Calculated properties

Compound	Symmetry	Case	Method	Remark	Result
tetragonal ordered ZrIn₀.₅Al₀.₅	P4/mmm	+0.5% (100) biaxial strain	HSE06	-	volume 21 Å³ per atom
beta-lead dioxide	P4₂/mnm	-1.2% (100) biaxial strain	LDA	-	energy relative to the unstrained cell 1.123 meV/atom; mean in-plane stress, positive in tension -1.399 GPa
rhombohedral ordered In₀.₈Al₀.₂As	R3m	-	r2SCAN	-	lowest optical phonon at the zone centre (negative if imaginary) 33.79 cm⁻¹; mean lattice thermal conductivity at 300 K 17.47 W/(m K); lattice thermal conductivity across the c axis at 300 K 19.74 W/(m K); mean lattice thermal conductivity at 300 K with a single isotope of each element 17.49 W/(m K)
trigonal K₃HCl₂	P3̄m1	uniaxial [112̄0] strain of +0.75%	LDA	-	energy relative to the unstrained cell 0.090 meV/atom; uniaxial stress, positive in tension 0.151 GPa
tetragonal InZrY	I4mm	-	PBEsol	-	formation energy -0.3 eV per atom
monoclinic PbCa₂Br₆	C2/m	-	vdW-DF2	without LO-TO splitting	highest zone-center phonon 213 cm⁻¹
tetragonal Pt₄Ir	I4/m	uniaxial [110] strain of +2%	MACE-MPA-0 (machine-learned potential)	-	energy relative to the unstrained cell 3.274 meV/atom; uniaxial stress, positive in tension 3.256 GPa
monoclinic ordered Sb₂S₀.₅Se₀.₅Te₂	Pm	-	BEEF-vdW	-	formation energy -0.2 eV per atom
monoclinic ordered Cs₁.₅Rb₀.₅AuP	Pm	+3% (001) biaxial strain, out-of-plane dimension fixed	r2SCAN0	-	computed smallest direct gap 2.264 eV
trigonal ZnHgCdSe₃	P3m1	-	r2SCAN	-	electron effective mass 0.05 electron masses
monoclinic SnLiBr₃	P2₁/m	+3.38% [100]/[010] shear strain	HSE12s	-	computed smallest direct gap 3.512 eV
monoclinic Ga₆InAs₄Sb₃	Cm	-	B1WC	-	computed smallest direct gap 0.343 eV